DFT results

H8PNF2 (space group F-43m) was studied in r²SCANh (remark: doubtful: it includes the strain energy of another functional's geometry), where its mixing enthalpy with respect to P-43m H4NF and P-43m H4PF equals 32.03 meV atom⁻¹.